DFT results

We ran r2SCAN on a (101̄1) slab of rhombohedral Cr₈Cu₃S₁₆Sn (space group R3m) (outermost layer S (out of 3 S), subsurface S, Cu and 2 Cr and, on the other side, outermost layer Cr, subsurface 2 S (out of 3 S) and Cr) and found that its mean surface energy γ is 0.75 J m-2 and its azimuthally averaged mean surface stress (tensile > 0) is 0.0 N/m.
We ran r2SCAN on a (011) slab of orthorhombic Ca₅In₆Mg (space group Immm) (outermost layer Ca, subsurface In, Ca and In and, on the other side, outermost layer In, subsurface Ca and In) and found that its mean surface energy γ is 0.82 J m-2 and its azimuthally averaged mean surface stress (tensile > 0) is 0.7 N/m.
We ran r²SCAN+U on the (001) surface of alpha-NiMoO4 (space group C2/m) (ending in O (out of 3 O) over Mo and, on the other side, ending in 2 O over Ni, 2 O (out of 3 O) and 2 Mo) and found that its mean surface energy γ is 0.73 J m-2, its position of filled surface states above the valence band edge is 0.25 eV, its lowest empty surface level below the bottom of the conduction band is 0.30 eV and its azimuthally averaged mean surface stress (tensile > 0) is -1.1 N/m.
When the (10-11) surface of Mg13Ir3 (space group R-3c) (ending in half a plane of Mg over Mg, Ir, 3 Mg, Ir, Mg, 2 Mg, Mg, Mg2Ir, Mg and 2 Mg and, on the other side, ending in half a plane of Mg over Mg, Mg2Ir, Mg, 2 Mg, Mg, Ir, 3 Mg, Ir, Mg and 2 Mg) is calculated with r2SCAN, the mean surface energy γ is 1.09 J m-2 and the azimuthally averaged mean surface stress (tensile > 0) is 0.8 N/m.